First-principles data

ωB97M-V with measured sublimation enthalpies and rev-vdW-DF2's formation energy of the solid gives the reaction Co(acac)3(g) + AlH(CH3)2(g) → CoAl(s) + 11/5 CH2CCHCCH(g) + 6 CO(g) + 48/5 H2(g) (acac: acetylacetonate) (remark: this method missed its lab check) a ΔH_r at 298 K of 14.33 eV.
r²SCAN with half a core hole gives an O atom (neighbours In at 2.04 Å (which has 5 O), In at 2.05 Å (5 O), In at 2.14 Å (5 O)) in amorphous In2O3 (a-In2O3) (sample 2, generated by quenching, no defect introduced, smeared by 1 eV, energy axis anchored to the peak position measured for ZnO) (remark: not checked against measurements; a learned potential made the glass) an O K-edge absorption cross section at the 1st of 3 peaks of 1.09 Mb, an oxygen K-edge photoabsorption cross section at peak 2 of 3 of 0.96 Mb and an O K-edge XAS peak height (absolute cross section, 3rd of 3 peaks) of 0.71 Mb.
PBE0-D3(BJ) on r²SCAN+rVV10 geometries predicts that the reaction Si-O + H2O → Si-OH + H-O of one molecule with one Si-O bond in non-crystalline La2Si2O7 (one scissile bond (1.59 Å, chosen for a low TS), attacked Si center bound to 4 O, leaving-group O to 1 Si and 2 La at 105° and 141° to the scissile bond) (remark: not checked against measurements; a learned potential made the glass; other bonds change too; the search is unsure in glasses with a metal) has an encounter complex energy relative to the infinitely separated molecule and glass of -0.53 eV.
transition-state theory on r²SCAN+rVV10 predicts that the reaction Si2H6(g) → SiH3* + SiH3* (dissociative adsorption; the two halves go to facing atoms of two dimer rows) at whichever two nearby dimer atoms give the lowest path (bare Si and bare Si) on clean Si(001)-(2×1) surface, ε_xx = ε_yy = +3.0% (slab model with a 2.51 nm² lateral cell) (remark: this method missed its lab check on barriers; a bare dimer is flat rather than buckled in some state; a barrierless path may exist; a spin crossing wasn't calculated; on this stretched face a flat dimer may be lower) has a base-10 logarithm of the rate constant (s⁻¹) at 800 °C, with the adsorbed state as the initial state of 10.5 and a base-10 logarithm of the rate constant (s⁻¹) at 1000 °C, with the adsorbed state as the initial state of 10.9.
r²SCAN+rVV10 predicts that the band of the twist of CH2 bonded to C and N (3 modes per cell) at the reacting site after the step N-H* + Hf(NEtMe)4 → N-Hf(NEtMe)3* + HNEtMe on α-cristobalite SiO2(101) with 4.9 NH2 per nm² (1.6 nm² cell) (remark: not checked against measurements; one of several forms of this termination; the product may have lower forms) has an out-of-plane IR intensity per cell of 14 km/mol.
PBEsol ΔSCF on r²SCAN+rVV10 geometries predicts that a surface Ti atom (bonded to 5 N, and to Ru of the adsorbate; 0.1 Å above the adsorbate-free surface's top heavy atom) beside the adsorbed product of the step Ru(dmbd)(CO)3 → Ru(dmbd)(CO)2* + CO* (dmbd = 2,3-dimethylbutadiene) on bare TiN(100) (coverage 0.86 per nm²) (remark: its lab check passed, but had no case like this; the product may have lower forms) has a Ti 2p3/2 CLS relative to the substrate component of 0.31 eV.
r²SCAN+rVV10//rev-vdW-DF2 gives the reaction Rh(C2H5)(PF3)2* → Rh(PF3)2* + C2H5* on Rh(111) (remark: the same calculation in rev-vdW-DF2 missed its lab check; the slab's lower magnetic state isn't used) a reaction barrier measured from the adsorbed reactant of 0.46 eV.
r²SCAN+rVV10//rev-vdW-DF2 predicts that the dissociation of adsorbed CH2CC into adsorbed CHCC and H on Ru(10-11) (remark: not checked against measurements) has a reaction energy with each species adsorbed separately of -0.31 eV.
r²SCAN+rVV10 gives a chlorotrimethylsilane molecule adsorbed on the clean (110) face of RuAl (undissociated, 1.00 molecules/nm²) (remark: at best metastable, as a reacted form is lower in r2SCAN+rVV10) a minimum Cl-Ru distance between adsorbate Cl and surface Ru of 2.57 Å, a largest adsorption-induced change in Si-Cl bond length of 0.044 Å and a largest adsorption-induced change in C-H bond length of 0.020 Å.
r²SCAN ΔSCF on r²SCAN+rVV10 geometries gives an O atom (in C6H18HfN3O3; bonded to 2 O) of the adsorbed product of the step O-Hf(NMe2)3* + O3 → O-Hf(NMe2)2(NMeCH2-OOOH)* (earlier: Hf(NMe2)4 binds at O-H and loses NMe2 as HNMe2) on monoclinic HfO2(-111) hydroxylated to 2.3 bridged and 2.3 terminal OH groups/nm² (surface coverage 0.76 nm⁻²) (remark: its lab check passed, but had no case like this; the product may have lower forms; less sure, as electrons probably drifted into a level that the hole pulls down) a binding energy E_b of the oxygen 1s level with respect to the vacuum level of the surface without adsorbates (calibrated to one measured line) of 539.25 eV, an O 1s CLS relative to the substrate component of 4.04 eV and a final-state contribution to the O 1s core-level shift relative to the substrate peak of 0.08 eV.
B2GP-PLYP-D3(BJ)//ωB97X-D3(BJ) gives the gas-phase dissociative ionization e⁻ + Ta(OMe)3 → Ta(OMe)2⁺ + OCH3 + 2 e⁻ (remark: not checked against measurements; a ground state's spin is unsure) a reaction threshold energy from thermochemistry at 0 K of 11.42 eV.
r²SCAN+rVV10 predicts that a single carbon atom on a suspended single-layer 1H-WS2 membrane with one sulfur atom missing from its upper side (transition-state structure for through-plane transport) (remark: bonds of the sheet break open) has a maximum guest harmonic frequency in the rigid-sheet approximation of 970 cm-1, a harmonic frequency of the adsorbate's 2nd highest mode (frozen substrate) of 622 cm-1 and a harmonic wavenumber of the guest with the sheet held still (3rd highest mode, negative if imaginary) of -288 cm-1.
r²SCAN ΔSCF on r²SCAN+rVV10 geometries predicts that a C atom (bonded to 2 H, C and Al, and to Cu of the surface) of intact adsorbed AlEt3 on bare Cu(111) (coverage 1.14 per nm²) (remark: not checked against measurements) has a core-level C 1s binding-energy shift (relative to C bonded to 2 H, C and Al in gaseous AlEt3, after adding the adsorbate-free surface's work function) of -0.89 eV, an initial-state part of the C 1s shift (relative to C bonded to 2 H, C and Al in gaseous AlEt3, after adding the adsorbate-free surface's work function) of 1.92 eV and a final-state (screening) part of the C 1s shift (relative to C bonded to 2 H, C and Al in gaseous AlEt3, after adding the adsorbate-free surface's work function) of -2.81 eV.
r2SCAN meta-GGA predicts that an O atom (bonded to 1 In and 3 Zn; 2.46 Å from the defect) at an O vacancy holding two H (charge +2; as one H on metal and a hydroxyl; the missing O was bonded to 1 In, 2 Ga and 1 Zn; nearest metals Ga at 1.7 Å, Ga at 2.2 Å, In at 2.4 Å, Zn at 2.5 Å and Zn at 3.6 Å) in amorphous oxide with a metal composition of In:Ga:Zn = 1:2:1 (remark: such values missed their lab check; a learned potential made the glass) has a C_Q (e²qQ/h) of ¹⁷O of 1.47 MHz and an electric-field-gradient (EFG) asymmetry η of 0.79.
HSE06 hybrid DFT predicts that Gd-doped wurtzite Al0.75Sc0.25N with Gd on 8.33% of cation sites (zero pressure, one Al32Sc12Gd4N48 SQS, single-domain state) (remark: the same calculation in r2SCAN+rVV10 missed its lab check) has a piezo coefficient d33 of 17.9 pm/V, a piezo coefficient d31 of -6.8 pm/V, a piezo coefficient d15 of -3.2 pm/V and a d33,f of a substrate-clamped film along the c axis of 10.31 pm/V.
r²SCAN with HSE06 band edges gives a Cu substitutional on Si in zinc blende Ge0.5Si0.5 (best-case growth conditions for incorporation, μ_Cu = -0.1 eV and μ_Si = 0 eV with the elemental standard states as zero) (remark: the defect may not keep this charge in a larger cell; not checked against measurements) an E_f(q = -3, E_F = E_VBM) of 4.66 eV.